DFT results

[HSE06] interstitial H near the a-SiO2/a-InGaZnO4 interface, 1.5 Å deep in the amorphous SiO2 measured from interface #1, number of bonds: 1 to O for charge +1 e, 1 to In and 1 to Zn for charge -1 e (remark: one site in one model; shallow levels aren't counted): stable charge state q for any E_F in the a-InGaZnO4 gap = 1 e
[r²SCAN] amorphous InGaZnO4 of low density (5.53 g/cm³), In atom (neighbours O at 2.04, 2.06, 2.18, 2.29 and 2.56 Å; nearest metal Zn at 3.03 Å; 2.84 Å from the defect) at an O vacancy holding one H (charge 0; as H on metal; the missing O was bonded to 3 In and 1 Ga; nearest metals Ga at 1.9 Å, In at 2.3 Å, In at 2.5 Å, In at 2.8 Å and In at 2.9 Å) (remark: a learned potential made the glass; this form is never the stable one in HSE06): l = 0 component of the spin population in the atom's PAW augmentation sphere = 0.002 electrons, p-electron spin moment of the atom within its PAW sphere = 0.004 electrons, d component of the site-projected spin magnetisation (PAW sphere) = 0.005 electrons
[transition-state theory on HSE06-D3(BJ)//r2SCAN+rVV10] methylated amorphous SiO2 (a model of SiOCH), with 2.8 Si-CH3 and 1.4 OH per nm², tetrakis(dimethylamido)zirconium adsorbed, 1.45 nm² cell, gas at 10 Pa (remark: not checked against measurements; one patch of a glass that a learned potential made; the slab may have a lower form): log10 of the equilibrium fractional coverage of the molecular (non-dissociated) precursor state at 250 °C, ignoring its reactions = -7.4
[r2SCAN-D4//ωB97X-D3(BJ)] dissociative attachment of a free electron to WCl4 (gas phase, products WCl3⁻ and Cl) (remark: not checked against measurements): thermodynamic energy threshold E_thr at 0 K = 2.29 eV
[PBEsol ΔSCF on r2SCAN+rVV10 geometries] Mo(110) surface with a 1/2 ML (2×1) oxygen overlayer in threefold sites, B atom (bonded to 4 H and B; 2.5 Å above the adsorbate-free surface's top heavy atom) of intact adsorbed B2H6, coverage 0.89 × 10¹⁴ cm⁻² (remark: not checked against measurements; at best metastable, as a reacted form is lower): B 1s core-level shift (CLS) referenced to B with 4 H and one B as neighbors in the free B2H6 molecule, with the surface's pre-adsorption work function added = -1.95 eV
[LAK on r2SCAN+rVV10 geometries] hexagonal 2H-WS2 (P63/mmc) with S sites 2.08% occupied by P (7.7×10²⁰ dopants/cm³), bulk layered compound, periodic impurities in the neutral charge state, lattice vectors from r2SCAN+rVV10 before doping, SOC off (remark: the same calculation in HSE06 missed its lab check): m*_opt along c (rigid-band model of the undoped host at the same hole density) = 0.933 mₑ, m*_opt ⊥ c (rigid-band model of the undoped host at the same hole density) = 0.716 mₑ
[transition-state theory on r2SCAN+rVV10] Si36N22C28H54 model of a-SiCN:H at 39 at% H, reaction Si-C + CH3OH → Si-OCH3 + H-C of one molecule with one Si-C bond, a single typical 1.9 Å bond between the attacked Si (bound to 1 N, 3 C) and the leaving C (bound to 1 H, 3 Si, angles to the bond 104°, 110°, 121°) (remark: not checked against measurements; the glass is a bond-switching model; no tunnelling or back reaction): pre-exponential factor including the ZPE term at 25 °C (log10 of the value in s⁻¹) = 12.3, log10 of the first-order rate constant in s⁻¹ at 400 °C for a molecule adjacent to the bond = -12.4, lg r at 400 °C (reaction frequency r per bond in s⁻¹, gas uptake equilibrated at 1 bar) = -16.2, pre-exponential factor including the ZPE term at 400 °C (log10 of the value in s⁻¹) = 11.3, log10 of the first-order rate constant in s⁻¹ at 900 °C for a molecule adjacent to the bond = -2.6, lg r at 900 °C (reaction frequency r per bond in s⁻¹, gas uptake equilibrated at 1 bar) = -7.7
[r2SCAN on r2SCAN+rVV10 geometries] p(2×2) asymmetric-dimer reconstruction of clean Si(100), N atom (bonded to 3 C, and to Si of the surface) of intact adsorbed NMe3, coverage 0.85 × 10¹⁴ cm⁻²: Bader atomic charge q(N) in the electronic ground state = -1.32 e, q_Bader(N) with the core hole (hole charge included) = -1.24 e, Bader electron gain ΔN of the adsorbate in response to core ionization (overestimates the transferred charge) = 0.23
[scalar-relativistic r2SCAN] an isolated pair of neutral Sc and Zr atoms, lowest electronic state found, spin-unrestricted: number of unpaired electrons (n_α − n_β) at r = 2 Å = 1
[HSE06 on r2SCAN geometries] amorphous InGaZnO_x (In/Ga/Zn molar ratio 1/3/6), O atom (bonded to 2 In, 1 Ga and 1 Zn; 2.65 Å from the defect) at an O vacancy holding one H (charge -1; as H on metal; the missing O was bonded to 2 In, 1 Ga and 1 Zn; nearest metals In at 2.0 Å, Zn at 2.0 Å, Ga at 2.5 Å, In at 2.6 Å and Zn at 3.1 Å) (remark: such values missed their lab check; a learned potential made the glass; the structure isn't a minimum in HSE06; metals trap two of the electrons, and in HSE06 such forms are almost never as stable as charge +1; includes a lasting rearrangement of the glass): ¹⁷O quadrupolar coupling constant C_Q = 1.75 MHz
[optB88-vdW//r2SCAN+rVV10] amorphous HfO2 with 6.7 OH per nm², bis(cyclopentadienyl)dimethylhafnium adsorbed, 1.19 nm² cell (remark: not checked against measurements; one patch of a glass that a learned potential made): molecular ΔE_ads (negative for binding) = -1.34 eV
[a collision-limit estimate on ωB97M-V//PBE0-D3(BJ)] gas-phase reaction InCl2(OtBu) → InCl(OtBu) + Cl (remark: not checked against measurements): upper limit of log10 k∞ (k∞ in s⁻¹) at 200 °C = -23.6, upper limit of log10 k∞ (k∞ in s⁻¹) at 300 °C = -16.5, upper limit of log10 k∞ (k∞ in s⁻¹) at 400 °C = -11.5
[ωB97M-V//ωB97X-D3(BJ)] gas-phase dissociation AsH2Me⁺ → AsHMe⁺ + H (remark: not checked against measurements): 0 K dissociation energy = 2.53 eV
[rev-vdW-DF2] CH2C(C)C* → CH2CC* + C* on Ru(0001) (remark: not checked against measurements): reaction energy for separately adsorbed reactants and products = -0.64 eV
[B3LYP-D4/C-PCM] transition state in the aqueous cleavage of the Ti-N bond of Ti(OOH)(OH)2-NHTi(OH)3 (a cluster model of titanium nitride in peroxide) by water, 3 further explicit waters, in pure water, hydrolysis; at this point: Ti-O forms, Ti-N breaks and H transfer: distance between the central Ti and the leaving N = 3.022 Å, magnitude of the imaginary frequency ν‡ = 89 1/cm, length of the partially formed Ti-O bond = 2.095 Å, bond angle between the attacking and departing groups = 87 °
[PBEsol + Boltzmann transport] Ni2CaGe2 (space group I4/mmm, No. 139) (remark: the same calculation in r2SCAN missed its lab check): a-axis phonon-limited resistivity at 673 K = 43.2 μΩ·cm, c-axis phonon-limited resistivity at 673 K = 36.0 μΩ·cm, direction-averaged phonon-limited resistivity at 673 K = 40.5 μΩ·cm
[r2SCAN+rVV10] wurtzite GaN with Sc on 33.3% of the cation sites, (0001) film at +1% biaxial strain, one quasi-random Ga32Sc16N48 cell (remark: not checked against measurements): static dielectric constant perpendicular to c at fixed strain = 10.86, low-frequency dielectric constant for E ∥ c, clamped cell = 13.91
[rev-vdW-DF2] CH3C(CH2)C(CH3)CH3 on Ru/Si-terminated RuSi(110) (CsCl prototype): total net Bader charge summed over the adsorbate atoms = -0.21 e, adsorption-induced work function change at a coverage of one adsorbate per 0.97 nm² = -0.87 eV, largest harmonic frequency of the adsorbed species = 3061 1/cm
[r2SCAN+rVV10] amorphous HfF4, ligand transfer F* + Hacac → acac* + HF, which hands acac to a top Hf atom (originally bonded to 6 F), 1.39 nm² cell (remark: not checked against measurements; one site of one small amorphous model): energy of adsorption before the reaction step (negative if bound) = -1.82 eV, energy change of reaction, separated reactants to products after desorption = -0.81 eV, reaction energy with products still adsorbed, relative to the separated reactants = -1.23 eV, energy change on desorption of the gaseous product = 0.42 eV, energy of the separated products relative to the separated reactants, in the most stable surface configuration found = -0.92 eV
[HSE06] wurtzite aluminium nitride (space group P63mc, No. 186), Mn_{i} defect, each chemical potential set to the energy per atom of the pure element (remark: a lower state may be missing; a hybrid suits this metal reservoir poorly; not checked against measurements): formation energy at the VBM for charge state -1 = 12.79 eV
[harmonic transition-state theory on r2SCAN+rVV10//rev-vdW-DF2] reaction Al(CH3CH(CH2)CH3)3Cl* + Ti(N(CH3)2)2Cl* → Ti(CH3CH(CH2)CH3)(N(CH3)2)2Cl* + Al(CH3CH(CH2)CH3)2Cl* on Al-terminated γ-TiAl(110) (remark: the same calculation in rev-vdW-DF2 missed its lab check on barriers; the energy of spin polarization is rev-vdW-DF2's; a lower minimum lies just before the saddle; the slab's lower magnetic state isn't used): lg(k_f/s⁻¹) at 200 °C, site-normalised, unit coverages = -6.3, lg(k_f/s⁻¹) at 300 °C, site-normalised, unit coverages = -3.2, lg(k_f/s⁻¹) at 400 °C, site-normalised, unit coverages = -0.9
[rev-vdW-DF2] reaction Ir(acac)* → Ir* + acac* on Ir(211), acac: acetylacetonate (remark: this method puts whole depositions too far uphill): reaction energy for separately adsorbed reactants and products = -0.15 eV
[rev-vdW-DF2] the reaction SiCl4* → SiCl3* + Cl* on Si-terminated tetragonal WSi2(112) (remark: not checked against measurements): reaction energy for separately adsorbed reactants and products = -1.52 eV
[HSE06 (partly with r2SCAN force constants) + T-matrix and Boltzmann transport] β-Si3N4 (space group P63/m), Sn on Si's site, charge -2, Sn relaxed off the site, like an interstitial beside a vacancy, no free-carrier scattering, 1e20 defects/cm³, averaged over directions (remark: the same calculation in r2SCAN missed its lab check on dopants that give free carriers; the defect's scattering is probably a little low; this method makes the pure crystal's conductivity far too high): κ_L at 200 K = 82.6 W/mK, κ_L at 400 K = 52.4 W/mK, κ_L at 600 K = 40.1 W/mK
[CCSD(T)//ωB97X-D3(BJ)] gas-phase electron-impact dissociative ionization SO2Br2 + e⁻ → Br⁺ + SO2Br + 2e⁻ (remark: not checked against measurements): thermodynamic energy threshold E_thr at 0 K = 13.48 eV
[HISS] Si dangling bond (three O back bonds) near the interface of SiO2 with the polar faces of 4H-SiC, 4.6 Å into the amorphous SiO2 from interface 1, the Si face, (0001), of 4H-SiC against SiO2, total charge 0, reaction: Si-H + NH3 → Si-NH2 + H2 (remark: one path at one site in one model; an end point may not be fully relaxed; more than one step, with one saddle converged; not checked against measurements): activation energy of the reverse reaction = 2.56 eV
[r2SCAN on r2SCAN+rVV10 geometries] TiN(111) slab capped by a complete O plane in place of the next N plane, with one O–H bond per three capping O atoms, surface Ti atom (bonded to H and 3 O, and to 2 Cl and Mo of the adsorbate; 0.8 Å above the adsorbate-free surface's top heavy atom) beside intact adsorbed MoCl5, coverage 1.08 × 10¹⁴ cm⁻² (remark: an idealized termination; may be in another magnetic state; a bond of the surface opens): Bader atomic charge q(Ti) in the electronic ground state = 2.17 e, ground-state local spin moment of Ti = 0.01 μB
[r2SCAN+rVV10 on rescaled rev-vdW-DF2 geometries] NbSi2(10-12) slab with one As atom substituted at the Nb site 1.2 Å below its Si-terminated surface, optimized geometry has As off its nominal site (remark: the same calculation in rev-vdW-DF2 missed its lab check on pure metals; metastable, as a structure with a displaced host atom lies lower): substitution energy of As for Nb (As referenced to gas-phase AsH3 minus 3/2 H2, Nb to solid Nb) = 1.98 eV
[r2SCAN+rVV10] Sc,Ta:ZrO2, orthorhombic Pbcn, 12.5% Sc + 12.5% Ta on cation sites, relaxed lattice parameters and positions (zero stress), one Zr24Sc4Ta4O64 SQS, no configurational averaging (remark: not checked against measurements): E − E_Pca2_1 = 67.8 meV per formula unit
[r²SCAN] HfN (hafnium(III) nitride) (space group Fm-3m, No. 225), W_{i} defect (remark: not checked against measurements): W defect formation energy (reference: elemental bulk W) = 11.55 eV
[PBEsol] TiO2 in the anatase structure, -0.5% biaxially strained (001) film, I41/amd structure, axes as in the parent anatase cell, taking a ≤ b (remark: the same calculation in r2SCAN+rVV10 missed its lab check; r2SCAN+rVV10 missed a lab check of how strain shifts anatase's soft mode): frequency of the soft mode polarized along a = 235 1/cm, frequency of the soft mode polarized along b = 235 1/cm, soft-mode frequency ω_s in the c direction = 324 1/cm, relative weight of the soft mode in the phonon part of the permittivity (E ∥ a) = 0.78, b-axis soft-mode contribution normalized to the b-axis ionic dielectric constant = 0.78, relative contribution of the soft mode to the lattice dielectric constant along c = 1
[ωB97M-V//ωB97X-D3(BJ)] gas-phase dissociation GeCl3(SMe)⁻ → GeCl3⁻ + SMe (remark: not checked against measurements): 0 K dissociation energy = 0.76 eV